Simulation summary

We ran PBEsol on Zn2CdHgTe4 (Cm) and found that its atomic volume is 30.8 Å3/atom.
When B₈N₇P (Pm) is calculated with GFN1-xTB (tight binding), the atomic volume is 6.6 Å3/atom.